Crystal, System, Theory, Remark, Result
α-cristobalite SiO2(101) with a surface NH2 density of 4.9 nm⁻², "reaction N-H* + RuCp2 → N-Ru(C5H5)* + CpH (RuCp2 = bis(cyclopentadienyl)ruthenium), at a gas pressure of 10 Pa, in a 1.63 nm² simulation cell", transition-state theory on optB88-vdW//r2SCAN+rVV10, "r2SCAN+rVV10 missed its lab check on sticking probabilities; a higher saddle may lie on the way; the slab has a lower form; the surface is metastable, as it has a lower form", "Arrhenius Ea of the reaction from the adsorbed state at 250 °C 2.25 eV; log10 of the surface reaction rate constant relative to the adsorbed state, k in s⁻¹, T = 250 °C -9.5; common logarithm of the rate coefficient for the reverse process (per second) at 250 °C 8.0; log10 of the reactive sticking probability at 250 °C -18.5"
amorphous HfO2 surface bearing 6.7 OH groups per nm², "reaction Hf(NEtMe)4 → Hf(NEtMe)3* + NEtMe* (Hf(NEtMe)4 = tetrakis(ethylmethylamido)hafnium), 1.19 nm² supercell", optB88-vdW//r2SCAN+rVV10, not checked against measurements; one patch of a glass that a learned potential made, reaction energy from the separated reactants to the adsorbed products -0.99 eV
bare Cu(111) slab, "reaction SiH3(NSi2H6) → SiH2(NSi2H6)* + H* at a full inhibitor layer of aniline (bound by aniline → C6H6N* + ½ H2; 5.4 per nm²), less one molecule per cell,, 1.48 nm² supercell", r2SCAN+rVV10, an unconfirmed saddle, reacting Si-H distance at the transition state 1.90 Å; reacting H-Cu distance at the transition state 1.57 Å
W(110) with a (2×1) array of threefold-coordinated O adatoms at a coverage of 0.5 ML, "reaction C4H9S* → C4H9* + S* at a full inhibitor layer of butanethiol (bound by BuSH → C4H9S* + ½ H2; 5.3 per nm²), 1.70 nm² supercell", RPBE//r2SCAN+rVV10, r2SCAN+rVV10 missed its lab check on layers' densities and losses, activation energy 0.82 eV
pristine (100) surface of TiN, "trimethylindium adsorbed on a full inhibitor layer of butanethiol (bound by BuSH → C4H9S* + ½ H2; 5.6 per nm²), less one molecule per cell,, at a gas pressure of 10 Pa, in a 1.78 nm² simulation cell", transition-state theory on rev-vdW-DF2//r2SCAN+rVV10, not checked against measurements; its electronic state is in doubt; the reference layer relaxed to a lower form; with estimated vibrations, "log10 of the equilibrium site occupancy (fraction of sites) by the intact molecule at 250 °C, neglecting reactions -9.4"
"Ru(0001), with a quarter layer of O in hcp hollows (2×2)", "reaction [C4H9S]* + Ru(EtCp)2 → EtCp* + [C4H9S]Ru(EtCp) (Ru(EtCp)2 = bis(ethylcyclopentadienyl)ruthenium) at a full inhibitor layer of butanethiol (bound by BuSH → C4H9S* + ½ H2; 5.7 per nm²), less one molecule per cell,, 1.76 nm² cell, gas at 10 Pa", transition-state theory on rev-vdW-DF2//r2SCAN+rVV10, "not checked against measurements; an inhibitor lifts off the surface, over an unknown barrier; from a constrained structure, not a true saddle; the final products' energy is unknown; the reference layer relaxed to a lower form; with estimated vibrations", "log10 of the site-normalised net rate (s⁻¹) at 150 °C, parallel reactions not considered -55.7; log10 of the site-normalised net rate (s⁻¹) at 250 °C, parallel reactions not considered -45.1; log10 of the site-normalised net rate (s⁻¹) at 350 °C, parallel reactions not considered -37.9"
Cl/Si(100)-(2×1) at one Cl per dimer atom, "reaction MoOCl4 → MoOCl4 (which only trades Cl with the surface, and is left with no bond to it), 1.18 nm² supercell", HSE06-D3(BJ)//r2SCAN+rVV10, r2SCAN+rVV10 missed its lab check on barriers; the saddle covers only part of the step, activation barrier relative to the adsorbed state 1.09 eV; ETS relative to the separated reactants 0.53 eV